DFT results

[LDA] MoReS2Te2, sheet: electronic density of states near the Fermi level (within about 0.2 eV) = 0.483 states/eV per atom
[GW (G₀W₀@PBE)] CdS₂Zn (P-4m2), (110)-plane biaxial strain: +1%, cell clamped out of plane: calculated band-gap energy = 2.10 eV
[PBEsol] AlGe₂O₆Ta (P4/mmm), keeping the ScGe₂TaO₆ lattice: calculated band-gap energy = 0.85 eV
[LDA] As₄MgSi₂Zn (I-4): electron band mass = 0.09 m_0
[GFN1-xTB (tight binding)] GeSi (Imm2): Voigt–Reuss–Hill shear modulus = 39.22 GPa, modulus of elasticity (Hill average) = 100.7 GPa, VRH Poisson's ratio = 0.283, Vickers hardness (empirical model) = 5.922 GPa, longitudinal sound velocity vl (polycrystalline) = 5.985 km s⁻¹
[HSE06@PBE] AsHg₃ISe₄, sheet, in-plane strain: +0.5%, biaxial (remark: doubtful): electron affinity (EA) = 3.53 eV
[optB88-vdW] AuTlAsCl (P3m1) (remark: doubtful): average vF = 3.150 10⁵ m/s
[PBE] AuIn₂Sn (P-3m1): electronic density of states near the Fermi level (within about 0.2 eV) = 0.456 states/eV per atom, average vF = 9.194 10⁵ m/s
[r2SCAN+rVV10] FeO₃Sc (R3c): net magnetic moment μ = 0.96 μ_B/atom
[PET-OMat-S+D3(BJ) (machine-learned potential)] wurtzite InP (P63mc): C44 = 26.48 GPa, VRH Poisson's ratio = 0.289, Vickers hardness (empirical model) = 4.716 GPa, longitudinal sound velocity vl (polycrystalline) = 4.714 km s⁻¹, polycrystalline shear wave velocity = 2.568 km s⁻¹, Debye temperature (elastic) = 289.5 K [experiment: InP (F-43m): Poisson's ratio 0.36, microindentation hardness 4.1 GPa, transverse speed of sound 3.1 km/s; InP (zincblende, F-43m): longitudinal speed of sound 5.13 km/s (300 K), Debye temperature 321 K (300 K)]
[MACE-MPA-0 (machine-learned potential)] Ag2NbOsO6 (R-3): compression modulus = 169 GPa
[PBEsol] Ag₂CuSn (P3m1): lowest optical phonon frequency at Γ (imaginary shown as negative) = 49.55 cm-1